Computed values

| Compound | Symmetry | System | Functional | Volume [Å³/atom] |
|---|---|---|---|---|
| Sr2CN2F2 | P-3m1 | +1% uniaxial strain along [1-100] | SevenNet-l3i5 (machine-learned potential) | 17.5 |
| rhombohedral BiGeTe2 | R-3m, No. 166 | - | PBEsol | 28.6 |